Simulation summary

1. amorphous In-Ga-Zn-O (In:Ga:Zn = 3:2:1), O atom (bonded to 2 In and 1 Ga; 3.79 Å from the defect) at an O vacancy holding one H (charge -1; as H on metal; the missing O was bonded to 2 In, 1 Ga and 1 Zn; nearest metals Ga at 1.9 Å, Zn at 2.1 Å, In at 2.2 Å, In at 2.4 Å and In at 3.6 Å): LAK on r²SCAN geometries (remark: such values missed their lab check; a learned potential made the glass; it may ionize in a larger cell; metals trap two of the electrons, and in HSE06 such forms are almost never as stable as charge +1) ¹⁷O quadrupole coupling C_Q (eQV_zz/h) 3.92 MHz